{"compound": "structural model 2 of SiO2 on (110)-oriented Si", "system": "Si atom (bonded to 4 O at 1.61 to 1.65 Å; 4.7 Å from the defect's centre; 4.1 Å into the amorphous SiO2 from the interface) at a Si dangling bond (backed by three O) (charge 0; spin moment 1 μB; 3.5 Å into the amorphous SiO2 from the interface) in a stack", "method": "r²SCAN ΔSCF on HSE06 geometries", "remark": "atoms' shifts narrowly missed their lab check; one small model of the interface; the mean of any spin-split line; the frozen core made Si's shifts 12% too large in test molecules; includes this model's interface dipole", "ΔBE(Si 2p) vs. the interior mean of defect-free Si [eV]": 4.31}
{"compound": "Si3N4-covered Si(111)", "system": "Si atom (bonded to 4 N at 1.67 to 1.86 Å; 1.7 Å from the defect's centre; 1.5 Å into the amorphous Si3N4 from the interface) at an N dangling bond (backed by two Si) (charge 0; spin moment 1 μB; 0.8 Å into the amorphous Si3N4 from the interface) in a stack", "method": "HSE06 ΔSCF", "remark": "atoms' shifts narrowly missed their lab check; one small model of the interface; the mean of any spin-split line; not converged with the cell's size; includes a move of the unpaired electrons, which photoemission may not show; the frozen core made Si's shifts 12% too large in test molecules", "change in the same atom's Si 2p binding energy on introducing the defect [eV]": -0.77}
{"compound": "SiO2 on the polar faces of 4H-SiC", "system": "Si atom (bonded to 1 H at 1.48 Å and 3 C at 1.86 to 1.88 Å; bonded to the added H; 0.9 Å into the 4H-SiC from the interface at the Si face (0001) of 4H-SiC) at interstitial H (charge 0; spin moment 1 μB; 0.6 Å into the amorphous SiO2 from the interface at the Si face (0001) of 4H-SiC) in a stack", "method": "PBEsol ΔSCF on HSE06 geometries", "remark": "atoms' shifts narrowly missed their lab check; one small model of the interface; the mean of any spin-split line; the frozen core made Si's shifts 12% too large in test molecules", "Si 2p core-level shift relative to the mean binding energy inside defect-free 4H-SiC [eV]": -0.28}
{"compound": "Si", "system": "C-vacancy complex (C_Si–V_Si), charge -2, atom: Si with 4 Si at 2.34 to 2.92 Å, 2.1 Å from the defect", "method": "r²SCAN ΔSCF", "remark": "such values missed their lab check; the ground state's spin is unsure; one k-point can split like atoms by about 0.3 eV; the frozen core may make Si's shifts 10 to 20% too large", "Si 2p binding energy shift with respect to the pristine bulk [eV]": -1.10, "initial-state contribution to the Si 2p core-level shift relative to the perfect crystal [eV]": -0.78, "final-state contribution to the Si 2p core-level shift relative to the perfect crystal [eV]": -0.32}
{"compound": "La-doped HfO2/SiO2 on Si(001)", "system": "Si atom (bonded to 4 O at 1.59 to 1.65 Å; 2.2 Å into the amorphous SiO2 from the Si/SiO2 interface at the channel's lower face) in a stack", "method": "r²SCAN ΔSCF on HSE06 geometries", "remark": "atoms' shifts narrowly missed their lab check; one small model of the interface; the frozen core made Si's shifts 12% too large in test molecules; includes this model's interface dipole", "core-level shift (CLS) of Si 2p from its mean binding energy at interior sites of the silicon layer [eV]": 3.35}
{"compound": "β-Si3N4", "system": "N monovacancy (V_N), charge -3, on the N site with 3 Si at 1.73 to 1.74 Å, atom: Si with 3 N at 1.84 to 1.87 Å and 1 Si at 2.44 Å, 1.5 Å from the defect", "method": "PBEsol ΔSCF on r²SCAN geometries", "remark": "such values missed their lab check; the frozen core may make Si's shifts 10 to 20% too large", "Si 2p binding energy shift with respect to the pristine bulk [eV]": -3.67}
{"compound": "4H-SiC", "space_group": "P63mc", "system": "interstitial N next to interstitial O, 4H polytype, charge +1, on the C site with 4 Si at 1.89 Å, atom: Si with 1 N at 1.63 Å, 1 O at 1.73 Å and 2 C at 1.78 Å, 1.6 Å from the defect", "method": "HSE06 ΔSCF on r²SCAN geometries", "remark": "such values missed their lab check; the frozen core may make Si's shifts 10 to 20% too large", "Si 2p BE shift referenced to the same crystallographic site in the pristine host [eV]": 0.94, "Si 2p XPS chemical shift vs. the mean of all silicon sites in the defect-free crystal [eV]": 0.95}
{"compound": "SiO2 on Si3N4 (model 2)", "system": "Si atom (bonded to 4 N at 1.71 to 1.78 Å; 5.1 Å into the amorphous Si3N4 from the interface) in a stack", "method": "PBEsol ΔSCF on HSE06 geometries", "remark": "atoms' shifts narrowly missed their lab check; one small model of the interface; the frozen core made Si's shifts 12% too large in test molecules", "ΔEB(Si 2p) referenced to the average line position inside the a-Si3N4 layer [eV]": -0.02, "initial-state contribution to the Si 2p core-level shift relative to the mean line inside the amorphous Si3N4 [eV]": 0.00, "final-state screening component of the Si 2p XPS shift from the mean line in the bulk-like region of the amorphous Si3N4 [eV]": -0.02}